Computed values

## GaN, As at the N position paired with Li at the Ga position, charge -1, spin 1/2, about C3v symmetry, nucleus: Ga with 3 N at 1.93 to 1.95 Å and 1 As at 2.30 Å, 2.3 Å from the atom with the most spin, mean of 3 alike
PBEsol on HSE06 geometries results
remark: the isotropic part lacks core polarization
isotropic hyperfine parameter a(⁶⁹Ga): 8.11 MHz
⁶⁹Ga anisotropic hyperfine parameter b (A∥ = a + 2b): 6.56 MHz